## Hhfac adsorbed on Al/Cu-terminated η2-CuAl(001) (axes b < c < a), Hhfac: hexafluoroacetylacetone (enol)
detailed balance with unit sticking on optB88-vdW//rev-vdW-DF2 results
remark: the same calculation in rev-vdW-DF2 missed its lab check on binding energies
log10 of the desorption rate constant in s⁻¹ at 200 °C: -14.7
log10 of the desorption rate constant in s⁻¹ at 300 °C: -8.8
log10 of the desorption rate constant in s⁻¹ at 400 °C: -4.7

## MFM capacitor at V = 0 (film: Pca21 Hf₀.₅Zr₀.₅O₂ (001), both electrodes: W (110)), 8 cation planes thick, ordered alloy, bcc W strained to fit the film, abrupt single-domain model, polarization counted from cubic fluorite, with 1/2 O removed and 1/2 N added for each outermost cation at its top interface, at the top electrode
RPBE on r2SCAN+rVV10 geometries results
remark: the same calculation in r2SCAN+rVV10 missed its lab check; includes any change in the interface's bonding
Δφ_Bn on switching P from pointing toward the electrode to pointing away from it: 0.29 eV

## clean In0.5Ga0.5As(110), reaction AsH3(g) → AsH2* + H* (dissociative adsorption; AsH2 goes to the Ga atom and H to the As atom) at two bonded surface atoms (bare Ga and bare As), 1.46 nm² cell
r2SCAN+rVV10 results
remark: this method missed its lab check on barriers; one random arrangement of the alloy
energy barrier measured from the adsorbed state: 1.14 eV
transition state energy with respect to the isolated reactants: 0.53 eV
reverse barrier height E_b,rev: 0.76 eV

## hydroxylated anatase TiO₂ (001) facet with 4.7 singly coordinated OH groups per nm², surface O atom (bonded to H and Ti, and to Hf of the adsorbate; 0.5 Å above the adsorbate-free surface's top heavy atom) beside intact adsorbed HfCl4, coverage 0.78 × 10¹⁴ cm⁻²
r2SCAN ΔSCF on r2SCAN+rVV10 geometries results
remark: its lab check passed, but had no case like this; the real surface's full reconstruction is left out
O 1s core-level binding energy (CLBE, from the surface's pre-adsorption vacuum level, aligned to one measured peak): 537.65 eV
ΔE_B(O 1s) relative to the substrate line: 2.00 eV
initial-state O 1s chemical shift referenced to the substrate signal: 0.63 eV
O 1s XPS shift due to final-state effects, measured from the substrate's own peak: 1.37 eV

## hexagonal La₂O₃, Sr replacing La complexed with N replacing O (Sr_La–N_O), charge +3, at a 4-fold site of O, C1 but nearly Cs symmetry, local vibrational mode: the highest of 3
PBEsol at r2SCAN's lattice results
remark: its lab check passed, but had no case like this
harmonic wavenumber ν̃: 1069 cm⁻¹

## bare Cu(100), ordered monolayer of the carboxylic acid C7H5F9O2 (R-COOH → RCOO* + ½ H2, R = 1H,1H,2H,2H-perfluorohexyl), 2.63 molecules per nm², 1 per cell
rev-vdW-DF2 results
no. of gauche bonds in tails: 0 per cell
mean number of adsorbate–substrate bonds: 3 per molecule
mean d(O_mol–Cu_surf): 2.09 angstrom

## amorphous GaZnO_x (Ga/Zn = 1/1), O atom (bonded to 2 Ga and 1 Zn at 1.83 to 2.04 Å), undefected host, quenched structure no. 7
r2SCAN with semicore states results
remark: such values missed their lab check; a learned potential made the glass
C_Q (e²qQ/h) of ¹⁷O: 4.47 MHz

## the gas-phase ligand exchange SiH2I2 + SiH(CH3)3 → SiH3I + SiI(CH3)3
ωB97M-V//ωB97X-D3(BJ) results
remark: not checked against measurements
298 K reaction enthalpy: -24.5 kJ mol⁻¹
Gibbs free energy of the products relative to the reactants at 100 °C and 1 bar: -22.9 kJ mol⁻¹
Gibbs free energy of the products relative to the reactants at 200 °C and 1 bar: -22.7 kJ mol⁻¹
Gibbs free energy of the products relative to the reactants at 300 °C and 1 bar: -22.5 kJ mol⁻¹
Gibbs free energy of the products relative to the reactants at 400 °C and 1 bar: -22.4 kJ mol⁻¹

## vacant O site near the boundary between non-crystalline Y₂O₃ and non-crystalline SiO₂, 1.3 Å into the amorphous Y2O3 from interface 1, total charge 0, reaction: among the atoms of the O vacancy + H2, a step that breaks Y-O, Y-H, Y-O and Y-H and forms Y-H, Y-O, Y-H and Y-H
RPBE results
remark: one path at one site in one model; a more direct path may be much lower; an end point may not be fully relaxed; more than one step, with one saddle converged; not checked against measurements
forward barrier height: 1.05 eV

## dissociation of adsorbed CH₃CH₂OH into adsorbed CH₃CHOH and H on Cl-precovered Mo(110) (8.9 Cl atoms per nm²), surface cell area 1.12 nm²
optB88-vdW//rev-vdW-DF2 results
remark: the same calculation in rev-vdW-DF2 missed its lab check on clean surfaces' barriers; the layer rearranges into a higher form than its reference, and a lower one may exist; only an estimate, as no saddle converged; it binds differently on the clean surface
TS energy shift, covered minus clean surface, gas-referenced: 1.33 eV

## a shorted capacitor of polar (Pca21) ZrO2 (111) between Ru(0001) electrodes, 6 cation planes thick, hcp Ru strained to fit the film, abrupt single-domain model, polarization counted from cubic fluorite, with 1/2 O removed and 1/2 N added for each outermost cation at its top interface, polarized away from the top interface, planes counted from the interface that the polarization points away from
r2SCAN+rVV10 results
remark: not checked against measurements
out-of-plane polar displacement of cations relative to anions in cation layer 2: 0.18 angstrom
out-of-plane polar displacement of cations relative to anions in cation layer 3: 0.19 angstrom
out-of-plane polar displacement of cations relative to anions in cation layer 4: 0.19 angstrom
out-of-plane polar displacement of cations relative to anions in cation layer 5: 0.19 angstrom
out-of-plane polar displacement of cations relative to anions in cation layer 6: 0.24 angstrom

## an O vacancy near the interface of amorphous Al2O3 on monolayer MoS2, 6.2 Å into the amorphous Al2O3 from interface 1, total charge +1, reaction: H in the O vacancy → the vacancy + H on a nearby anion
HSE06+D3(BJ) results
remark: one path at one site in one model; may include a change elsewhere in the stack; not checked against measurements
forward barrier height: 3.06 eV
back-reaction barrier, E_b,rev: 0.85 eV
reaction energy: 2.21 eV

## threefold-coordinated Si atom with one dangling bond and three N neighbours, near the interface between Si₃N₄ and the polar faces of Al₀.₂₅Ga₀.₇₅N, 1.0 Å into the amorphous Si3N4 from interface 2, the N face, (000-1), of Al0.25Ga0.75N against Si3N4, total charge 0, reaction: Si-H + H2O → Si-OH + H2
r²SCAN results
remark: one path at one site in one model; not checked against measurements
forward barrier height: 1.73 eV
back-reaction barrier, E_b,rev: 1.46 eV
reaction energy: 0.27 eV

## the reaction Al(acac)Cl* → AlCl* + acac* on Al/Ru-terminated RuAl(110), acac: acetylacetonate
harmonic transition-state theory on r2SCAN+rVV10//rev-vdW-DF2 results
remark: the same calculation in rev-vdW-DF2 missed its lab check on barriers; DFT didn't follow the whole path; the slab's lower magnetic state isn't used
log10 of the forward rate constant in s⁻¹ at 200 °C: 4.6
log10 of the forward rate constant in s⁻¹ at 300 °C: 6.2
log10 of the forward rate constant in s⁻¹ at 400 °C: 7.4
300 °C reverse rate constant per site at unit coverages, log10(k/s⁻¹): 12.0

## wurtzite AlN (space group P63mc), Hf on Al's site next to S on N's site, charge +1, spin 1/2, about Cs symmetry, nucleus: Al with 4 N at 1.86 to 1.90 Å, 3.23 Å from the atom with the most spin, mean of 2 alike
PBEsol on HSE06 geometries results
remark: the isotropic part lacks core polarization
isotropic component of the aluminum-27 hyperfine interaction: 5.49 MHz
axial part b of the aluminum-27 hyperfine interaction (A∥ = A_iso + 2b): 0.85 MHz

## (2×1)-reconstructed Si(100) surface with one H per dimer atom, of which 1.7 per nm² are then replaced with Br, recoil ejection of SiBr from the surface, SiBr recoiling as a unit along the outward normal, bound to the surface by 3 Si–Si bonds, its Si initially 2.08 Å below the uppermost atom, 1.18 nm² supercell at 0 K
RPBE on r2SCAN geometries results
remark: the same calculation in r2SCAN missed its lab check on differences between elements' cohesive energies
rigid separation energy of neutral SiBr from the surface (no atoms relaxed): 5.66 eV

## reaction Ru(EtCp)2* → Ru(cyclo[C(CHCH3)CHCHCHCH])(EtCp)* + H* on Ru(0001) precovered with 3.8 CO per nm², surface cell area 1.59 nm²
harmonic transition-state theory on optB88-vdW//rev-vdW-DF2 results
remark: the same calculation in rev-vdW-DF2 missed its lab check on clean surfaces' barriers; may be too fast, as any rise to the separated fragments isn't counted
log10 of the forward rate constant in s⁻¹ at 200 °C: 8.7
log10 of the forward rate constant in s⁻¹ at 300 °C: 9.4
log10 of the forward rate constant in s⁻¹ at 400 °C: 10.0

## initially bare TiN(100), then modified (N replaced by 3 Cl: 2.8 per nm²), recoil ejection of N from the surface, kick along the outward normal to the N atom, which has 4 N-Ti bonds to the surface and lies 2.65 Å below the highest atom, 0.71 nm² cell at 0 K, one trajectory after a recoil of 11.79 eV
r2SCAN molecular dynamics results
E_⊥(N) at t = 4.3 fs: 10.61 eV
E_⊥(N) at t = 9.02 fs: 7.79 eV
E_⊥(N) at t = 13.7 fs: 5.25 eV
E_⊥(N) at t = 20.72 fs: 3.00 eV
E_⊥(N) at t = 29.36 fs: 1.61 eV
E_⊥(N) at t = 44.13 fs: 0.57 eV

## luzonite-type Ga₀.₇₅Al₀.₂₅As, Ba replacing Ga (Ba_Ga), ordered compound, μ_i set to the pure elements
r2SCAN with HSE06 band edges results
remark: not converged with the cell's size; not checked against measurements
formation energy for E_F in the middle of the band gap: 1.48 eV
ground-state defect charge for E_F − E_V = E_g/2: -1 e

## Al(CH₃)₃ adsorbed on Al-terminated Al₃Ti(110) with 17.1 × 10¹⁴ atoms/cm² of predeposited Al, surface cell area 1.4 nm²
optB88-vdW//rev-vdW-DF2 results
remark: the same calculation in rev-vdW-DF2 missed its lab check on clean surfaces
surface binding energy of the adsorbate, E_b (negative if bound): -0.80 eV

## HfSSe (Se-Hf-S upward) on SnS₂, AbC CaB stacked heterobilayer, stacking listed bottom to top, anions in uppercase, layers strained to a common in-plane lattice constant
rev-vdW-DF2 results
remark: not checked against measurements; sensitive to the choice of valence shells
stacking energy relative to AbC AbC: 84.87 meV per unit cell
interlayer distance between facing atomic planes: 3.652 angstrom

## the reaction Co(CH3C(CH2)CH3)(tmeda)Cl* → Co(tmeda)Cl* + CH3C(CH2)CH3* on Al/Co-terminated CoAl(110), tmeda: tetramethylethylenediamine
rev-vdW-DF2 results
breaking Co-C bond distance at the TS: 2.68 angstrom
transition-state imaginary-mode wavenumber with immobile slab atoms, sign dropped: 117 cm⁻¹
Q_ads^TS (Bader, net): -0.80 e
ZPE(TS) − ZPE(reactant state): 0.02 eV

## baddeleyite-type HfO₂, Pd replacing Hf (Pd_Hf), charge -3, spin 1/2, about C1 symmetry, nucleus: O with 2 Hf at 1.95 to 2.02 Å and 1 Pd at 2.15 Å, 2.15 Å from the atom with the most spin
HSE06 results
¹⁷O hyperfine coupling (A_xx + A_yy + A_zz)/3: -56.8 MHz
¹⁷O dipolar hyperfine coupling T (A∥ = a_iso + 2T): -7.86 MHz
eQV_zz/h at the ¹⁷O nucleus: -1.13 MHz
asymmetry parameter η: 0.21
net unpaired spin inside the atomic Voronoi polyhedron: 0.052 electrons
spin-up minus spin-down s occupation in the atom's PAW sphere: 0.006 electrons

## InGaZnO4 (space group P2/m), Al on Zn's site next to a vacancy of In, with its cations ordered, on the In site with 6 O neighbours at a mean 2.19 Å, net spin 2 μB at charge 0 and 1 μB at charge -1
HSE06 results
remark: one charge is never the lowest (negative U); the same atoms are lower as another defect; the spin is unsure; from an extrapolated curve; such values missed their lab check
structural relaxation energy of the q = 0 state from the atomic positions of the q = -1 state: 1.11 eV
S (q = 0, from the q = -1 geometry): 37

## the gas-phase ion-pair formation e⁻ + ScCl2(NEt2) → ScCl2⁻ + NEt2⁺ (rearranged) + e⁻
CCSD(T)//ωB97X-D3(BJ) results
remark: not checked against measurements; spin-contaminated
thermochemical reaction threshold ΔE(0 K): 7.75 eV

## pristine tungsten (110) substrate, I atom (in I3Ti; bonded to Ti, and to W of the surface) of reacted TiI4 (split into I3Ti (on W) and I (on W)), coverage 0.88 × 10¹⁴ cm⁻²
r2SCAN ΔSCF on r2SCAN+rVV10 geometries results
remark: its lab check passed, but had no case like this; other products may be lower
binding energy of the I 3d5/2 photoemission line (zero at the Fermi level, calibrated using one measured line): 619.80 eV

## bixbyite In₂O₃ (space group Ia3̄), Ru replacing In (Ru_In), charge +1, spin 1, on the In site with 6 O at a mean 2.18 Å, about Ci symmetry, nucleus: Ru with 6 O at 1.97 to 2.05 Å, part of the defect and with the most spin
DD-PBE0 on HSE06 geometries results
remark: not checked against measurements
C_Q(¹⁰¹Ru): 155 MHz

## amorphous In-Ga-Zn oxide (In:Ga:Zn = 2:1:3), O atom (bonded to 3 In and 1 Zn; 2.67 Å from the defect) at an O vacancy holding two H (charge +2; as one H on metal and a hydroxyl; the missing O was bonded to 3 In and 1 Zn; nearest metals In at 2.1 Å, In at 2.1 Å, Zn at 2.5 Å, In at 2.6 Å and Zn at 3.2 Å)
r²SCAN results
remark: such values missed their lab check; a learned potential made the glass; the sign means little, as η is near 1
C_Q (e²qQ/h) of ¹⁷O: -2.75 MHz
electric field gradient asymmetry parameter: 0.99

## Ni(dmap)2 adsorbed on Al-terminated Ni2Al3(10-11), dmap: 1-dimethylamino-2-propoxide
rev-vdW-DF2 results
d_max(C-N) within the adsorbate: 1.50 angstrom
Ni-O bond length of the adsorbed species: 2.17 angstrom

## gas-phase reaction Mo(N(CH3)2)4 + cyclo[NHSiH2NHSiH2] → Mo(NHSiH2NHSiH2N(CH3)2)(N(CH3)2)3, second reactant: a molecular model of a silazane ring of two Si; surface modeled: silicon nitride
PBE0-D3(BJ) on a saddle from the learned potential OrbMol-v2 results
remark: not checked against measurements; DFT didn't confirm this saddle; a structure keeps a stray imaginary mode
transition-state energy without ZPE or thermal corrections vs. the free reactants (singlet route, step 2 of 2): -49.2 kJ mol⁻¹

## bilayer of GaSe-type Ga2SSe (S-Ga-Ga-Se from the bottom) on SnS2 in AbC BccB stacking, stacking listed bottom to top, anions in uppercase, layers strained to a common in-plane lattice constant
LDA results
remark: not checked against measurements
VBM energy with the top-side vacuum level set to zero: -5.970 eV
E_CBM w.r.t. the vacuum above the top surface: -5.166 eV

## NiSi (space group Pnma), random distribution of Nb on the Ni sublattice, concentration 24% on the nickel sublattice, 12.0 per 100 sites overall
GGA-PBEsol results
remark: the lattice partly rebuilt itself on relaxing; a cell changed shape, which a film might not allow; not fully relaxed
RMS atomic displacement from lattice sites: 0.43 angstrom
peak principal strain w.r.t. the perfect crystal of equal volume, any cell, error up to 2 percentage points: 8.1 %